alpha-O₃Sb₂ by r²SCAN+D4 -> mass density 5.59 g cm⁻³, ΔE vs. competing phases -37 meV/atom; vs experiment: density = 5.58 g/cm³ (senarmontite)
PaNiOs (space group Imma), (110) surface, no spin by DFT-r2SCAN -> vacuum work function 3.6 eV